Computed values

At the HSE06 level, the point defect Os(Ti) in rutile titanium dioxide (charge 0, spin 1, about D2h symmetry, nucleus: Ti with 6 O at 1.91 to 2.00 Å, 3.59 Å from the atom with the most spin, mean of 4 alike) (remark: hardly checked against measurements for such a metal) shows an isotropic ⁴⁷Ti hyperfine coupling a of -0.52 MHz and an axial ⁴⁷Ti hyperfine coupling b (A∥ = a + 2b) of -0.30 MHz.
At the HSE06 level, the point defect Ru(Ti) in antiferrodistortive STO (charge +1, spin 3/2, about C1 symmetry, nucleus: Ti with 6 O at 1.87 to 2.04 Å, 3.93 Å from the atom with the most spin, mean of 3 alike) (remark: hardly checked against measurements for such a metal; some of the distortion may be the host's own) shows an isotropic ⁴⁷Ti hyperfine coupling a of 0.53 MHz and an axial ⁴⁷Ti hyperfine coupling b (A∥ = a + 2b) of -0.02 MHz.
At the HSE06 level, the Ti(Al)-Ca(Al) associate in AlN (aluminum nitride) (charge +1, spin 1/2, about C1 symmetry, nucleus: Ti with 4 N at 1.85 to 1.93 Å, part of the defect, 4.76 Å from the atom with the most spin) (remark: transition-metal guests' couplings missed their lab check) shows an isotropic ⁴⁷Ti hyperfine coupling a of 0.00 MHz and an axial ⁴⁷Ti hyperfine coupling b (A∥ = a + 2b) of -0.04 MHz.
At the PBEsol on HSE06 geometries level, the point defect Ti(Ga) in beta-gallium(III) oxide (charge 0, spin 1/2, on the Ga site with 6 O at a mean 2.00 Å, about Cs symmetry, nucleus: Ti with 6 O at 1.96 to 2.14 Å, part of the defect and with the most spin) (remark: transition-metal guests' couplings missed their lab check; much of the isotropic part may be the PAW potential's error; the orbital term is left out, and may be large) shows an isotropic ⁴⁷Ti hyperfine coupling a of 18.2 MHz.